Computed values

compound  space group  system  theory  remark  result
Nb1 O4 Ti1  #8  neutral missing Nb atom (v_Nb) (site 2 of 3), supercell of 36 atoms  DFT (r2SCAN)  -  density of states within about 0.4 eV of the Fermi level 0.343 states/eV per atom
Cu5 Mg1  #12  (100)-oriented surface, thickness t = 11.6 Å  r2SCAN+D3(BJ)-ATM  -  density of states within about 0.2 eV of the Fermi level 0.344 states/eV per atom
Br5 Sn2 Tl1  #69  Sb incorporated on the Sn sublattice (Sb_Sn), 1 in every 8 substituted  r2SCAN+rVV10  doubtful  substitution energy 1.8 eV
Co2 Mg1 P2  #69  -  DFT (PBEsol)  -  bulk modulus 167 GPa
La2 Mg1 O1 Y1  #123  F incorporated on the O sublattice (F_O), 1 in every 6 substituted  DFT (r2SCAN)  -  lattice constant a 5.214 Å; lattice constant c 4.730 Å; mean distance from the doped site to its 6 nearest neighbours 2.607 Å; change in volume per atom 0.714 %
Al1 Lu1 Pd1  #157  Ni incorporated on the Pd sublattice (Ni_Pd) (6-fold site), 1 in every 9 substituted  SevenNet-0 (machine-learned potential)  doubtful: it relaxed to a cell whose proportions differ from the given one's by over 8%  substitution energy 0.6 eV
Co1 Mn1 Ni6  #12  -  hybrid DFT (HSE06)  -  density of states within about 0.4 eV of the Fermi level 0.278 states/eV per atom; spin polarisation near the Fermi level -22.14 %; largest spin moment on one atom 3.905 μB
C1 Fe2 Ge2 La1 Y1  #8  (010)-oriented surface, thickness t = 4.0 Å  DFT (PBEsol)  -  surface energy 1.8 J/m²